Calculated properties

Formula, Space group, System, Theory, Remark, Electron work function [eV]
tetragonal PdCu₈ (1 0 0) surface, #139, film 7.6 angstroms in thickness, HSE06, doubtful, 4.23
Ag4Zn5Al, P4/mmm, "(110) surface, 7.9 Å film", LDA, -, 4.60
tetragonal Zr₂Sn (1 0 1) surface, #140, film 8.7 angstroms in thickness, PBEsol, -, 3.69
orthorhombic Ba₂SnBi₂ (0 0 1) surface, #71, film 10.2 angstroms in thickness, HSE06, -, 1.44
rhombohedral PtAg (101̄1) surface, #166, film 9.6 angstroms in thickness, r2SCAN+SOC, -, 4.74
Ni8InSn2, Immm, "(001) surface, 16.4 Å film", HISS, -, 4.69
La3GaO, C2/m, "(110) surface, 12.4 Å film", LDA, -, 2.65
L12 Ni₃Fe (3 1 1) surface, #221, film 6.3 angstroms in thickness, HSE06, "doubtful: the run may have ended in a false, metastable or unconverged electronic or spin state", 4.10